First-principles data

r2SCAN meta-GGA run on In-Ga-Zn oxide (amorphous, 3:1:2 metal atomic ratio), In atom (with a share of the trapped electrons; neighbours O at 2.08, 2.11, 2.24 and 2.27 Å; nearest metal In at 2.81 Å; 5.21 Å from the defect) at interstitial H (charge -1; as a hydroxyl; nearest metals In at 2.6 Å, In at 2.6 Å, Ga at 2.7 Å, Zn at 2.8 Å and In at 3.1 Å) (remark: a learned potential made the glass; it may ionize in a larger cell; metals trap two of the electrons, and in HSE06 such forms are almost never as stable as charge +1) finished: defect-induced increase in the s-electron population of the atom's sphere = 0.08
r2SCAN meta-GGA run on WSi2 (I4/mmm), C11b structure, under a constant hydrostatic tension of 2 GPa, in shear on (110) along [1-11], other stresses relaxed, stress and strain counted from the hydrostatic state (remark: not checked against measurements) finished: ideal shear strength (first maximum of the true stress) = 29.9 GPa, engineering shear strain at peak shear stress = 24.5 %
transition-state theory on HSE06-D3(BJ)//r2SCAN+rVV10 run on hydrogen-terminated GaN(0001) surface, reaction H* + H* → H2(g) (recombinative desorption) at two neighbouring top atoms (Al-H and Ga-H), θ(H) = 3/4, in-plane cell area 1.05 nm² (remark: r2SCAN+rVV10 missed its lab check on barriers; the products lie above the transition state) finished: log10 of the rate constant in s⁻¹ at 700 °C = 2.9, log10 of the rate constant in s⁻¹ at 900 °C = 4.7, log10 of the rate constant in s⁻¹ at 1100 °C = 6.1
rev-vdW-DF2 on r2SCAN+rVV10 geometries run on amorphous ZrO2, one H2 molecule, at one cell's bottleneck, in a ring of 4 Zr and 4 O atoms, centred 1.66 Å from the nearest atom of the undisturbed glass, closest contact H to O 1.57 Å (remark: not checked against measurements; a learned potential made the glass; for the intact gas, which may also react with the glass) finished: activation energy for permeation, from the gas phase to the top of the easiest path through the glass = 2.09 eV, migration barrier from the lowest-energy site to the highest saddle point on the most favorable path through the glass = 1.71 eV
HSE06 ΔSCF run on HfO2/SiO2 on a (001)-oriented silicon substrate, O atom (bonded to 2 Si at 1.64 to 1.66 Å with an angle of 140°; 5.8 Å from the defect's centre; 1.0 Å into the amorphous SiO2 from the Si/SiO2 interface at the channel's upper face) at interstitial H (charge +1; 0.9 Å into the Si from the Si/SiO2 interface at the channel's upper face) in a stack (remark: atoms' shifts narrowly missed their lab check; one small model of the interface) finished: shift in the oxygen 1s binding energy from its average in the interior of the amorphous SiO2 on the channel's upper face in the structure without the defect = -0.41 eV
r2SCAN meta-GGA run on 4H-SiC (P63mc), interstitial C next to interstitial N, 4H polytype, charge +1, Cs symmetry, local vibrational mode: the 3rd highest of 5 finished: harmonic isotopic shift Δν relative to ¹²C on ¹³C labeling of the defect's C atom = -4.0 1/cm, change in harmonic vibrational frequency on ¹⁵N labelling of the ¹⁴N atom of the defect = -10.0 1/cm, change in harmonic wavenumber when one carbon-12 atom 1.34 Å from the defect's carbon is replaced by carbon-13 = -30.3 1/cm
r2SCAN with HSE06 band edges run on YAl3N4 (Cm), Ta on Al's site, an ordered alloy, on the 2a site with 4 N neighbours at a mean 1.95 Å, in the growth that favours it most, with chemical potentials relative to the elements of -0.38 eV for Ta and -0.94 eV for Al (remark: the host itself is unstable; the chemical potentials are unsure; not checked against measurements) finished: E_f(q = +2, EF = E_VBM) = -4.44 eV, E_f(q = +1, EF = E_VBM) = -1.51 eV, E_f(q = 0, EF = E_VBM) = 1.89 eV, E_f(q = -1, EF = E_VBM) = 5.61 eV, E_f(q = -2, EF = E_VBM) = 9.69 eV, midgap formation energy = -0.73 eV
HSE06 hybrid DFT run on monoclinic ordered In0.125Al0.875N (Cm, monoclinic), interstitial hydrogen (H(i)), chemically ordered alloy finished: nearest-neighbour distance dNN of H (neighbour: N), charge +1 = 1.02 Å, nearest-neighbour distance dNN of H (neighbour: Al), charge -1 = 1.77 Å